Computed values

| formula | symmetry | system | functional | result |
|---|---|---|---|---|
| trigonal tellurium | P3_121 | neutral interstitial oxygen atom (O_{i}), 27-atom supercell | PBE+D3(BJ) | calculated occupied-unoccupied gap 0.025 eV |
| copper | - | (001) film, about 14 Å thick, with ruthenium in place of the outermost copper | DFT-PBEsol | average nearest-neighbour interatomic distance 2.516 Å; height difference Δz between the highest and lowest atoms 12.89 Å; distance from a substituted site to the nearest host atom in the film 2.638 Å |
| RhNiAs | P4/nmm | zinc substitutional on arsenic (Zn_{As}), 12.5% Zn doping | DFT-PBEsol | a-axis lattice constant 3.539 Å; c lattice constant 6.160 Å; average bond length at the dopant site (9 nearest neighbors) 2.510 Å; volume change per atom -0.289 % |
| HfSnS4 | Imma | - | PBE0@PBE | calculated bandgap 1.81 eV |